Calculated properties

| formula | case | functional | result |
|---|---|---|---|
| α-cristobalite SiO2(101) with 4.9 Q³ silanols/nm² | surface O atom (bonded to H and Si, and to Ta of the adsorbate; donating an H bond to O; level with the adsorbate-free surface's top heavy atom) beside intact adsorbed Ta(OMe)5, surface concentration Γ = 0.61 nm⁻² | r²SCAN on r²SCAN+rVV10 geometries | Bader charge on O in the ground state -1.51 e; Bader charge of O with the core hole (hole charge included) -1.04 e |
| monoclinic HfO2 | defect pair of Lu replacing Hf and an O vacancy (LuHf–VO), charge +1, on the O site with 3 Hf at 2.04 to 2.14 Å, atom: O with 2 Hf at 1.99 to 2.10 Å and 1 Lu at 2.21 Å, 2.2 Å from the defect | DFT (r2SCAN) | ground-state Bader charge of O -1.32 e; change in O Bader charge relative to the perfect crystal -0.02 e |